Calculated properties

Within rev-vdW-DF2, neutral V_Ir in ZrIrIn5 [P4/mmm, #123] (28-atom cell, chemical potentials of the pure elements) (remark: doubtful: it includes the strain energy of another functional's geometry) is found to have an E_form of 0.8 eV.

Within HSE06, neutral Sc_i in Sc2ZrS3 [P63/mmc, #194] (36-atom cell, chemical potentials of the pure elements) (remark: doubtful: it includes the strain energy of another functional's geometry) is found to have an E_form of 3.9 eV.

Neutral v_F in AgVF6 [R-3, #148] (32-atom cell, chemical potentials of the pure elements) was studied in PBEsol, where its E_form equals 3.0 eV.

Within r2SCAN, neutral V_Cs in Cs2BaSn2S4 [C2/m, #12] (27-atom cell, chemical potentials of the pure elements) is found to have an E_form of 2.4 eV.

Within optB88-vdW, neutral Zn_Pd (site 1 of 7) in Pd14ZnAs [Amm2, #38] (32-atom cell, chemical potentials of the pure elements) (remark: doubtful: it includes the strain energy of another functional's geometry) is found to have an E_form of -1.5 eV.

A neutral Ge-on-Ni antisite (next to 1 Ge, 4 Ni and 5 Si) in Ni3GeSi2 [P21/m] (24-atom cell, from the pure elements) was studied in r2SCAN, where its E_form equals 3.9 eV.

Within HSE06, a neutral Sn-on-Pd antisite in LaPdAuSn2 [P4/nmm] (30-atom cell, from the pure elements) (remark: doubtful: it includes the strain energy of another functional's geometry) is found to have an E_form of 2.1 eV.

Within r2SCAN, neutral V_Sb (site 1 of 4) in InGa6As3Sb4 [Imm2, #44] (28-atom cell, chemical potentials of the pure elements) is found to have an E_form of 2.2 eV.

Within HSE06+D3(BJ), neutral V_Se (site 1 of 3) in NbW3S2Se6 [Imm2, #44] (24-atom cell, chemical potentials of the pure elements) (remark: doubtful: it includes the strain energy of another functional's geometry) is found to have an E_form of 3.3 eV.

Within PBEsol, a neutral Te vacancy (next to 3 Be and 1 Hg) in Be3HgZn2Te6 [P3m1] (36-atom cell, from the pure elements) (remark: doubtful: a label or description may not fit the structure that was computed) is found to have an E_form of 2.0 eV.

Neutral V_B (next to 2 B) in W3RhB3 [Cmcm, #63] (42-atom cell, chemical potentials of the pure elements) was studied in HSE06 (remark: doubtful: it includes the strain energy of another functional's geometry), where its E_form equals 1.8 eV.

A neutral Mo vacancy (site 1 of 2) in TaWMo2N4 [C2] (24-atom cell, from the pure elements) was studied in r2SCAN+SOC, where its E_form equals -1.5 eV.

Neutral V_N in Hf6NS [P-31c, #163] (32-atom cell, chemical potentials of the pure elements) was studied in r2SCAN (remark: doubtful), where its E_form equals 3.9 eV.

Within AM05, neutral V_Ga (site 2 of 2) in ordered In0.5Ga0.5N [Cc, #9] (32-atom cell, chemical potentials of the pure elements) (remark: doubtful: it includes the strain energy of another functional's geometry) is found to have an E_form of 7.5 eV.

Neutral V_Al (site 2 of 4) in TiWPt2Al4 [Pmm2, #25] (32-atom cell, chemical potentials of the pure elements) was studied in rev-vdW-DF2 (remark: doubtful: it includes the strain energy of another functional's geometry), where its E_form equals 2.2 eV.

Within r2SCAN, neutral V_Pt in ScHfPtPd [F-43m, #216] (32-atom cell, chemical potentials of the pure elements) is found to have an E_form of 3.3 eV.